At the DFT-PBE level, tetragonal ZrTa$_2$ (space group I4/mmm, No. 139) shows an atomic volume of 19.9 Å³ per atom.
At the DFT-PBE level, orthorhombic Re$_{11}$MnSi$_4$ (space group Amm2, No. 38) shows a formation energy of -0.10 eV atom⁻¹.
At the PET-OMat-S (machine-learned potential) level, orthorhombic AgBi$_2$ (space group Cmcm, No. 63) shows an atomic volume of 29.5 Å³ per atom.
According to r2SCAN+rVV10, cubic perovskite LaAlO$_3$ (remark: doubtful) has a harmonic mean of the directional hole effective masses of 0.901 m_e.
At the HSE06@PBE level, hexagonal MgS (space group P6$_3$mc, No. 186) (at 4.5 GPa) shows a theoretical band gap of 4.86 eV.
According to DFT-PBEsol, AuAg3 (space group Pmmn) (+2.4% uniaxial strain along [010]) has an atomic volume of 16.9 Å³ per atom.
At the DFT-r2SCAN level, hexagonal TaGe (space group P6$_3$/mmc, No. 194) shows a compression modulus of 123 GPa.
According to DFT-PBEsol, CuAl3 (space group Cmmm) has a polycrystalline shear wave velocity of 3.541 km/s and a Debye temperature Θ$_D$ from the average sound velocity of 481.4 K.